With r²SCAN+rVV10, we obtain for triclinic C34H32N4O8Zn2 (space group P-1, triclinic) an elastic tensor component C24 of 3.7 GPa, an elastic tensor component C25 of -0.2 GPa, an elastic tensor component C26 of -0.7 GPa, an elastic tensor component C34 of 1.8 GPa, an elastic tensor component C35 of 7.4 GPa and an elastic tensor component C36 of 3.6 GPa.
With r2SCAN, we obtain for La2Cu4Al5 (space group Fmmm) a modulus of rigidity of 41.2 GPa, a modulus of elasticity in tension of 106 GPa, a lateral contraction ratio ν of 0.28, a density of 5.42 g cm⁻³, a K of 78.0 GPa and a Ranganathan–Ostoja-Starzewski anisotropy index of 1.4.
With r²SCAN+rVV10, we obtain for TlCdRhCl6 (space group P312) a me* in the ab plane of 1.7 m₀ and an electron effective mass along c of 1.1 m₀.
With r2SCAN, we obtain for rhombohedral Ba2LaRuO6 (space group R-3, rhombohedral) a distance between the nearest ruthenium and oxygen atoms of 1.96 Å, a distance between the nearest lanthanum and oxygen atoms of 2.36 Å and a distance between the nearest barium and oxygen atoms of 2.78 Å.
With r2SCAN, we obtain for SrPdAgGe2 (space group I-4m2) a Ge quadrupolar coupling constant CQ (absolute value) of 25.6 MHz and a frequency of the uppermost Ge NQR line of 4.27 MHz.
With r2SCAN, we obtain for tetragonal ordered Ca3Ga0.5Al0.5 (space group I4/mmm, tetragonal) a number of 4s electrons per gallium atom in filled states of 1.7, a mean energy of the filled gallium 4s states measured from the Fermi level of -5.73 eV, a number of 4p electrons per gallium atom in filled states of 3.1, a mean energy of the filled gallium 4p states measured from the Fermi level of -1.36 eV, a number of 3p electrons per aluminum atom in filled states of 3.0 and a mean energy of the filled aluminum 3p states measured from the Fermi level of -1.33 eV.
Calculations on Li6Pt2Cu (space group R-3m) with r2SCAN yield an optical reflectivity R at 450 nm of 55 %, an optical reflectivity R at 550 nm of 49 %, an optical reflectivity R at 633 nm of 45 % and an optical reflectivity R at 650 nm of 46 %.
Calculations on Na2ZnBe2O4 (space group C2/m) with r2SCAN yield an electron effective mass at 12° from [10−1] of 0.40 m₀, an electron effective mass along b of 0.44 m₀ and an electron effective mass at 29° from [101] of 0.50 m₀.
With r²SCAN+U+rVV10, we obtain for monoclinic KPbCuBr5 (space group C2/c, monoclinic) an E above hull of 86 meV atom⁻¹, a density of 4.32 g cm⁻³ and a formation enthalpy with spin-orbit coupling of -0.951 eV/atom.
With r2SCAN, we obtain for Rh2CuSb (space group Fm-3m) a mean Bader effective charge QB of Rh of -0.45 e, a mean Bader effective charge QB of Cu of 0.25 e and a mean Bader effective charge QB of Sb of 0.64 e.
With r2SCAN, we obtain for orthorhombic CuAgSn (space group Immm, orthorhombic) an optical reflectivity R at 450 nm of 60 %, an optical reflectivity R at 550 nm of 75 %, an optical reflectivity R at 633 nm of 83 % and an optical reflectivity R at 650 nm of 84 %.
Calculations on orthorhombic Sc3AlSi2 (space group Immm, orthorhombic) with r2SCAN yield a real part of the relative permittivity at 633 nm of 2.5 and an imaginary part of the relative permittivity at 633 nm of 16.
With r²SCAN+rVV10, we obtain for InTa2Se4 (space group Imm2) a mean energy of the filled selenium 4p states measured from the Fermi level of -3.55 eV.
With r2SCAN, we obtain for tetragonal Mg5Pt4Ag (space group P4/mmm, tetragonal) a real part of the relative permittivity at 633 nm of -13 and an imaginary part of the relative permittivity at 633 nm of 15.
With r2SCAN, we obtain for hexagonal Zr6BP2 (space group P-62m, hexagonal) a bare conduction-electron plasma energy Ep of 2.41 eV, a minimum Drude plasma frequency over polarization directions of 1.46 eV, a lowest plasmon frequency of 18.32 eV, a total solar absorptance of an opaque surface of 44 %, a daylight transmission at 10 nm thickness of 20 % and a bandwidth of hyperbolic dispersion of 0.07 eV.
With r²SCAN+U shifted to the HSE06 gap, we obtain for monoclinic BaMoF5 (space group C2/c, monoclinic) a direct absorption onset at α = 1 μm⁻¹ of 4.94 eV, a theoretical absorption edge offset above Eg of 1.16 eV, a direct absorption onset at α = 10 μm⁻¹ of 7.95 eV, a direct absorption coefficient at 589 nm of 0.00 per μm and an ideal PCE at 0.5 μm absorber thickness (direct transitions only) of 0.0 %.
With r2SCAN, we obtain for tetragonal V5Mo2Rh (space group I4/mmm, tetragonal) a bare conduction-electron plasma energy Ep of 5.14 eV, a lowest plasmon frequency of 10.90 eV, a Q_LSP (−ε′/ε″) at 633 nm of 0.20, a total solar absorptance of an opaque surface of 33 %, a daylight transmission at 10 nm thickness of 16 % and a bandwidth of hyperbolic dispersion of 0.00 eV.
With r2SCAN, we obtain for trigonal Y3AgIn2 (space group P-3m1, trigonal) an average Bader volume per Y atom of 18.0 Å^3, an average Bader volume per Ag atom of 30.2 Å^3 and an average Bader volume per In atom of 35.3 Å^3.
With r2SCAN, we obtain for rhombohedral Na3Sc3GeO8 (space group R-3m, rhombohedral) an E above hull of 51 meV atom⁻¹, a cohesive energy per atom of 5.64 eV/atom and a density of 3.72 g cm⁻³.
With r2SCAN, we obtain for orthorhombic Gd3LuV4O16 (space group C222, orthorhombic) a number of 5d electrons per gadolinium atom in filled states of 1.1, a normalized first moment of the occupied Gd 5d projected density of states about the VBM of -2.55 eV, a number of 4f electrons per gadolinium atom in filled states of 7.1, a normalized first moment of the occupied Gd 4f projected density of states about the VBM of -1.86 eV, a number of 5d electrons per lutetium atom in filled states of 1.1 and a normalized first moment of the occupied Lu 5d projected density of states about the VBM of -2.58 eV.
Calculations on tetragonal KPdPSe4 (space group I4/mcm, tetragonal) with r²SCAN+rVV10 yield a mean atomic volume of 29.6 Å³/atom.
With r2SCAN, we obtain for Y2HfN3 (space group I4/mmm) an interband imaginary permittivity ε″ at 3 eV of 2.1 and an interband imaginary permittivity ε″ at 5 eV of 5.1.
With r²SCAN + spin-orbit coupling, we obtain for tetragonal CaFeIrP2 (space group I-4m2, tetragonal) a magnetocrystalline anisotropy constant of 2.12 MJ/m³ and a magnetocrystalline energy of 1.0 meV per magnetic atom.
With r²SCAN+U+rVV10, we obtain for triclinic CsMn2PdBr8 (space group P-1, triclinic) a hole eff. mass (7° from [10−1]) of 5.1 m₀, a hole eff. mass (23° from [111]) of 14 m₀ and a hole eff. mass (24° from [1−11]) of 23 m₀.